Computed values

Within PBEsol+SOC, CoTi<sub>2</sub> (I4/mmm, #139) is found to have a D(E) averaged from about 0.2 eV below to about 0.2 eV above E<sub>F</sub> of 0.892 states/eV per atom, a largest local magnetic moment (spin contribution) of 0.277 μ_B and a largest single-atom μ<sub>orb</sub> (magnitude) of 0.013 μ_B.
Within DFT (r2SCAN), CGe<sub>11</sub> (C2, #5) is found to have a lattice constant a of 8.156 angstrom, a b lattice parameter of 8.081 angstrom and a c of 6.990 angstrom.
A neutral In-site vacancy (site 4 of 5) in AgBa<sub>2</sub>In<sub>7</sub> (P-4m2, #115) (30-atom cell, μ<sub>i</sub> = μ<sub>i</sub>(pure element)) was studied in DFT (r2SCAN) (remark: doubtful: a label or description may not fit the structure that was computed), where its E<sub>form</sub> equals 1.00 eV.
Within r2SCAN+D4, a neutral Au-site vacancy (site 2 of 3) in Au<sub>5</sub>Cu<sub>3</sub> (Cmmm, #65) (32-atom supercell, Au-rich conditions) is found to have an E<sub>form</sub> of 1.00 eV.